DFT-r2SCAN gives the (100) surface of Mg4PdAl in I422 (13.4 Å film) an average distance from each atom to its closest neighbor of 2.706 angstrom, a film thickness measured between the outermost atomic centers of 11.84 angstrom and a minimum interatomic distance of 2.593 angstrom.

DFT-PBEsol predicts that AgBGeO₄ (100) in I4̄ (film 12.1 angstroms in thickness) has a surface energy γ of 1.2 J/m^2.

DFT-HSE06 predicts that a neutral missing copper atom (V(Cu)) (next to 2 Au and 10 Cu) in AuCu₅ in P6̄2m (36-atom simulation cell, Cu-rich chemical potentials) (remark: doubtful: it includes the strain energy of another functional's geometry) has an E_form of 0.8 eV.

rVV10 predicts that a neutral Sb-on-As antisite (next to 3 Ga and 1 In) in InGa3As3Sb in Pm (32-atom cell) has a calculated E_gap (HOMO-LUMO) of 0.000 eV.

DFT-PBEsol gives a thin film exposing the (100) face of ordered Hf₀.₅Ti₀.₅C (film thickness ~10 Å, {110}-oriented with respect to the parent cubic axes) an electronic DOS in a window of about ±0.2 eV centered on the Fermi energy of 0.372 states/eV per atom.

DFT-PBEsol gives Cd2HgSe2Te in Imm2 a lowest Γ-point phonon frequency excluding acoustic modes (imaginary reported as negative) of 22.66 cm-1.

PET-MAD-S 1.6 (machine-learned potential) gives a neutral missing bismuth atom (V(Bi)) in Au₂BiMg in P4/mmm (32-atom supercell, referenced to the pure elements) an E_form of 0.1 eV.

DFT-HSE06 gives ordered BeHg₀.₅Zn₁.₅S₃ in C2 a minimum interatomic distance of 2.109 angstrom.

DFT-PBEsol gives CrGeZr (101̄0) in P6̄2m (film 11.7 angstroms in thickness) an electronic DOS in a window of about ±0.2 eV centered on the Fermi energy of 0.711 states/eV per atom, a spin polarization near EF of 6.68 % and a maximum local spin moment of 2.470 μB.

DFT-r2SCAN gives Ag5Te2Se in C2/c an electronic DOS in a window of about ±0.4 eV centered on the Fermi energy of 0.368 states/eV per atom.

mBEEF predicts that Rh₃Ru in Pm3̄m has an electronic DOS in a window of about ±0.2 eV centered on the Fermi energy of 1.131 states/eV per atom and an average Fermi velocity of 5.135 10⁵ m/s.

DD-r²SCANH predicts that a tellurium-on-sulfur substitution (Te(S)) (site 6 of 7) in Ag₄CdGe₂S₇ in Cc (1/14 substitution) has a calculated largest eigenvalue gap in the neighborhood of the Fermi level of 2.050 eV and a calculated E_gap (HOMO-LUMO) of 2.050 eV.

MS-PBEl gives a neutral missing arsenic atom (V(As)) (site 3 of 7) in Al₂As₇Ga₄In in R3m (42-atom supercell, referenced to the pure elements) (remark: doubtful: it includes the strain energy of another functional's geometry) an E_form of 4.1 eV.

TASK predicts that a neutral missing zirconium atom (V(Zr)) in Cl₆SnZr in R3̄ (supercell of 32 atoms) (remark: doubtful) has a total spin moment ms of the cell of 1.973 μB.

HSE03 predicts that the (100) surface of TiV5 in Cmmm (4.3 Å film) (remark: doubtful: it includes the strain energy of another functional's geometry) has a surface energy γ of 2.3 J/m^2.

r²SCAN+rVV10+SOC predicts that a neutral tungsten-on-rhodium antisite (W(Rh)) (site 2 of 2) in ordered W₀.₅Mo₀.₅Rh in Pmm2 (32-atom supercell, referenced to the pure elements) has an E_form of 1.7 eV.

DFT (LDA) predicts that Ag₂AuPt (010) in C2/m (film 5.6 angstroms in thickness) has an electronic DOS in a window of about ±0.2 eV centered on the Fermi energy of 0.342 states/eV per atom.

DFT-PBEsol gives Al₂CoTi (112̄0) in R3m (film 5.7 angstroms in thickness) a surface energy γ of 1.5 J/m^2.

DFT-HSE06 predicts that CrNbTe₅ (010) in P2₁/m (film 5.7 angstroms in thickness) has a maximum local spin moment of 3.689 μB.

DFT-PBEsol predicts that AgAuLa₂Si₂ in C2/m has a ΔHf of -0.7 eV/atom.

DFT-PBEsol gives a neutral missing tin atom (V(Sn)) (next to 3 Pd and 6 Pt) in PdPtSn in P31m (27-atom supercell, referenced to the pure elements) an E_form of 2.6 eV.

DFT-HSE06 predicts that a (001)-oriented surface of CoPSe (cobalt phosphoselenide) in P2₁3 (film 5.5 angstroms in thickness) has a calculated bandgap of 0.6 eV.

DFT-HSE06 predicts that AlTi₅Zn₄ (101) in P4/mmm (film 8.3 angstroms in thickness) (remark: doubtful: it includes the strain energy of another functional's geometry) has a surface energy γ of 2.1 J/m^2.

HSEsol gives La₂O₆ScTi (010) in P2₁/c (film 5.7 angstroms in thickness) a total magnetic moment per atom of 0.1 Bohr magnetons per atom.